Calculated properties

We ran PBEsol on ScLiAg₂Cl₆ in Fm-3m and found that its electron effective mass is 0.34 m_e.

We ran PBEsol on Sr₂TeO₅ in C2/c and found that its density is 5.606 g/cm³, its mean distance to the nearest neighbour is 2.067 Å, its lattice constant a is 12.41 Å, its lattice constant b is 5.860 Å, its lattice constant c is 7.452 Å and its β of the conventional cell is 123.2 °.

When HfGe₂Si₃N₈ in Pm ((100) plane strained biaxially by -0.8%) is calculated with r2SCAN, the electron effective mass is 0.41 m_e.

When AlGa₂N₃ in Immm (uniaxial ε_[100] = -3%, ε_⊥ = 0) is calculated with LDA, the energy relative to the unstrained cell is 14.51 meV/atom and the uniaxial stress, positive in tension is -18.04 GPa.